{"compound": "Si dangling bond (backed by three Si) near the interface of SiO2 on Si(001) under 1.5% biaxial tension", "system": "d_int = 0.9 Å (in Si, from interface #2)", "method": "HSE06", "remark": "one site in one model; this method missed its lab check", "isotropic Si-29 hyperfine coupling constant of the atom with the largest spin density, charge state 0 [MHz]": -254.1}